{"compound": "GdRuIrSi₂", "space_group": "I-4m2", "method": "r2SCAN", "Gd 5d orbital occupancy per atom": 2.1, "Gd 5d-band center vs. EF (occupied states) [eV]": -3.02, "Gd 4f orbital occupancy per atom": 7.1, "Gd 4f-band center vs. EF (occupied states) [eV]": -5.18, "Ru 4d orbital occupancy per atom": 7.5, "Ru 4d-band center vs. EF (occupied states) [eV]": -2.67}
{"compound": "Y3AgAl3Si2", "space_group": "P-62m", "method": "r2SCAN", "bare conduction-electron plasma energy Ep [eV]": 3.30, "lowest unscreened intraband plasma energy over electric-field directions [eV]": 2.51, "lowest plasmon energy [eV]": 14.86, "absorptance averaged over the solar spectrum in the opaque limit [%]": 44, "daylight transmission at 10 nm thickness [%]": 21, "width of the photon-energy range with hyperbolic dispersion [eV]": 0.00}
{"compound": "Co₃Ga₃Ge", "space_group": "R-3m", "method": "r2SCAN", "real part of the dielectric function at 633 nm": -3.0, "imaginary part of the dielectric function at 633 nm": 14}
{"compound": "Cu₄PtO₅", "space_group": "P2/m", "method": "r²SCAN+U", "volume [A^3/atom]": 11}